## cubic yttrium oxide, Co-on-Y substitution (Co_Y), charge +2, spin 3, on the Y site with 6 O at a mean 2.28 Å, about C1 symmetry, nucleus: Co with 4 O at 1.83 to 1.85 Å, part of the defect and with the most spin
PBEsol on HSE06 geometries results
remark: not checked against measurements; a lower, rearranged state exists; the sign means little, as η is near 1
CQ(⁵⁹Co): 25.2 MHz